Computed values

O3-NaRuO2; RPBE; maximum local spin moment 0.842 Bohr magnetons